We ran r²SCAN on Zn₅Si₂O₈(O₂) (space group P4₂/ncm) and found that its volumetric mass density is 4.33 g/cm³, its signed distance to the hull of all other phases (positive above) is 111 meV atom⁻¹ and its cohesive energy (E_coh) is 4.60 eV/atom. We ran r²SCAN on Li₂Zn₃O₄ (space group P-4m2) and found that its volumetric mass density is 4.82 g/cm³, its signed distance to the hull of all other phases (positive above) is 54 meV atom⁻¹ and its cohesive energy (E_coh) is 3.81 eV/atom. We ran r²SCAN on Tl₂Ge₂O₇ (space group Imma) and found that its volumetric mass density is 9.00 g/cm³, its signed distance to the hull of all other phases (positive above) is 36 meV atom⁻¹ and its cohesive energy (E_coh) is 4.21 eV/atom. We ran r²SCAN on HfTa₃Ni₂ (space group P6/mmm) and found that its volumetric mass density is 13.19 g/cm³, its cohesive energy (E_coh) is 6.41 eV/atom and its density of states at the Fermi level is 1.009 per eV per atom. When TiV₃Os₃C₂ (space group P6₃mc) is calculated with r²SCAN, the volumetric mass density is 12.22 g/cm³, the signed distance to the hull of all other phases (positive above) is 170 meV atom⁻¹, the cohesive energy (E_coh) is 6.82 eV/atom and the density of states at the Fermi level is 0.72 per eV per atom. We ran r²SCAN on Na₄AlSi₇ON₁₁ (space group P3₁) and found that its volumetric mass density is 3.17 g/cm³, its signed distance to the hull of all other phases (positive above) is 18 meV atom⁻¹ and its cohesive energy (E_coh) is 5.35 eV/atom. We ran r²SCAN+rVV10 on chalcopyrite BeGeN₂ and found that its volumetric mass density is 4.97 g/cm³, its signed distance to the hull of all other phases (positive above) is -173 meV atom⁻¹ and its cohesive energy (E_coh) is 5.19 eV/atom. When YRe₄Si₂ (space group P4₂/mnm) is calculated with r²SCAN, the volumetric mass density is 13.23 g/cm³, the signed distance to the hull of all other phases (positive above) is -114 meV atom⁻¹, the cohesive energy (E_coh) is 6.75 eV/atom and the density of states at the Fermi level is 0.49 per eV per atom. We ran r²SCAN on Ti5Re2B6 (space group Cmmm) and found that its volumetric mass density is 8.19 g/cm³, its signed distance to the hull of all other phases (positive above) is 23 meV atom⁻¹, its cohesive energy (E_coh) is 6.75 eV/atom and its density of states at the Fermi level is 0.30 per eV per atom.